Calculated properties

| Formula | Case | Method | Remark | Binding energy offset of the hafnium 4f7/2 photoemission peak from the substrate's own peak [eV] |
|---|---|---|---|---|
| bare monoclinic HfO2(-111) | surface Hf atom (bonded to 6 O, and to O of the adsorbate; 0.9 Å below the adsorbate-free surface's top heavy atom; one of 3 alike) beside intact adsorbed Mo(CO)6, coverage 0.76 per nm² | PBEsol ΔSCF on r²SCAN+rVV10 geometries | its lab check passed, but had no case like this; less sure for a transition metal in a compound | 0.04 |